monoclinic ZrO2 (P21/c), Cl on O's site next to Ta on Zr's site, charge +1, spin 1/2, on the O site with 3 Zr at a mean 2.09 Å, about C1 symmetry, nucleus: O with 1 Ta at 2.09 Å and 3 Zr at 2.17 to 2.26 Å, 2.09 Å from the atom with the most spin by r2SCAN on HSE06 geometries => electric quadrupole interaction constant eQV_zz/h of O-17 1.14 MHz, Voronoi spin population of the atom 0.030 electrons
monoclinic HfO2, (O_i–W_Hf) defect complex, charge +1, spin 1/2, about C1 symmetry, nucleus: O with 3 Hf at 2.03 to 2.17 Å, 2.58 Å from the atom with the most spin by HSE06 (remark: this charge is never the stable one; the sign means little, as η is near 1) => electric quadrupole interaction constant eQV_zz/h of O-17 0.95 MHz, EFG asymmetry parameter η 0.95